Simulation summary

formula & space group & case & method & remark & result \\
\hline
Cs4TiGeCl12 & R-3m & - & HSE06 & - & calculated E_gap 3.67 eV \\
TiWS3Se & P3m1 & +0.75% (0001) biaxial strain & PBE & doubtful & mean density of states in a window of roughly ±0.2 eV centred on E_F 0.262 states/eV per atom \\
cubic caesium hexafluoroaluminate & - & under uniaxial strain of +1% in the [110] direction & PBEsol & - & calculated E_gap 6.48 eV \\
Cr2MnFe & P4/mmm & - & PET-OMat-S (machine-learned potential) & - & elastic tensor component C44 97.71 GPa; Poisson's ratio (Voigt–Reuss–Hill average) 0.294; longitudinal sound speed in the polycrystalline material 5.728 km/s; transverse wave speed c_T in a polycrystalline solid 3.093 km/s; Debye temperature from elastic wave velocities 458.4 K \\
ordered W0.75Mo0.25O3 & I4mm & under uniaxial strain of -2.4% in the [110] direction & r2SCAN & - & lattice parameter a 7.466 Å; lattice parameter c 8.014 Å; density 6.245 g/cm3; average nearest-neighbor distance ⟨d_NN⟩ 1.814 Å; minimum first-shell distance around Mo 1.718 Å; d_max from Mo to its first coordination shell 1.887 Å \\
SnSi5C6 & Cm & - & SevenNet-l3i5 (machine-learned potential) & - & Debye temperature from elastic wave velocities 789.2 K \\
LiAgGa2 & Fm-3m & using the LiPdGa2 cell parameters & vdW-DF2 & without LO-TO splitting & highest optical phonon frequency at Γ 257 1/cm \\
Al3As2Sb & P3m1 & - & LDA & - & bulk modulus 68 GPa \\
wurtzite InN & P63mc & +2.4% biaxial strain in the (0001) plane & PET-OMat-S (machine-learned potential) & - & lowest ω_opt(Γ) (< 0 if imaginary) 90.19 1/cm \\
Pb2CGe & R3m & - & RPBE+D3 & - & mean density of states in a window of roughly ±0.2 eV centred on E_F 0.265 states/eV per atom; avg. Fermi velocity v_F 5.373 10⁵ m/s \\
Sc3GaH12 & R-3m & - & r2SCAN & - & elastic tensor component C33 70.23 GPa; elastic tensor component C44 8.49 GPa; Poisson's ratio (Voigt–Reuss–Hill average) 0.271; longitudinal sound speed in the polycrystalline material 5.856 km/s; transverse wave speed c_T in a polycrystalline solid 3.284 km/s; Debye temperature from elastic wave velocities 431.1 K \\
FeCu3Al2 & Pnma & - & PBE & - & magnetization M 0.00 μB/atom \\
ZnSnSb2 & I-42d & +2.4% biaxial strain in the (001) plane & PBEsol & - & cell volume per atom 31.8 Å3/atom \\
Li3Bi (trilithium bismuthide) & P6_3/mmc & - & LDA & - & calculated lowest direct bandgap 1.108 eV \\
ordered W0.25Mo0.75 & P2/m & under uniaxial strain of +3% in the [100] direction & PET-OMat-S (machine-learned potential) & - & cell volume per atom 16.1 Å3/atom \\
SnS2 & Fd-3m & - & PBE+D3(BJ) & - & hole effective mass (harmonic mean over directions) 0.735 m0 \\